{"formula": "freestanding (111)-oriented HfO₂ thin film 5 cation layers thick, cut from the ferroelectric orthorhombic Pca2_1 phase", "case": "polar axis along c, 2 O per surface replaced by 2 F each, per 45 Å² cell", "xc": "r²SCAN+rVV10", "remark": "not checked against measurements; it may have no barrier to the lower form; only metastable", "polar displacement ratio u_mid/u_bulk (mid-film component along u_bulk) [%]": 72, "in-plane polar displacement of cations relative to anions at the film centre (magnitude) [Å]": 0.209, "mid-slab polar offset of cations from anions in the direction of the positive surface [Å]": 0.065}